With ωB97M-V//ωB97X-D3(BJ), we obtain for the gas-phase dissociation InMe2(OCH2CF3) → InMe(OCH2CF3) + CH3 (remark: not checked against measurements) a BDE at 0 K of 2.74 eV. Calculations on the gas-phase dissociation NOI → NO + I with B2GP-PLYP-D3(BJ)//ωB97X-D3(BJ) (remark: not checked against measurements) yield a BDE at 0 K of 0.56 eV. With CCSD(T)//ωB97X-D3(BJ), we obtain for the AlOCl + Cl channel of gas-phase AlOCl$_2$ dissociation (remark: not checked against measurements) a BDE at 0 K of 3.17 eV. With B2GP-PLYP-D3(BJ)//ωB97X-D3(BJ), we obtain for the gas-phase dissociation SnF2Br → SnF2 + Br (remark: not checked against measurements) a BDE at 0 K of 1.01 eV.